HSE06 predicts that O-site C with added H close to the a-Al$_{2}$O$_{3}$/a-InGa$_{3}$Zn$_{2}$O$_{8}$ interface (a-InGa$_{3}$Zn$_{2}$O$_{8}$ side of interface 1, d = 1.0 Å) (remark: one site in one model; includes a wider rearrangement of the stack; an unsure charge correction; the passivant doesn't stay bonded at the defect; its depth differs with its charge; not checked against measurements) has a passivation reaction energy (negative if exothermic) exchanging atoms with H2 molecules (Fermi level at mid-gap of amorphous InGa3Zn2O8) of -2.01 eV.
HSE06 predicts that a C dangling bond (backed by three Si) with added H near the interface of Al2O3 on 4H-SiC(0001) (1.0 Å into the 4H-SiC from interface 2, the C face, (000-1), of 4H-SiC against Al2O3) (remark: one site in one model; a lower structure may be missing; a lower state of another sort isn't counted; this method missed its lab check) has a passivation reaction energy (negative if exothermic) exchanging atoms with H2 molecules (Fermi level at mid-gap of 4H-SiC) of -1.83 eV.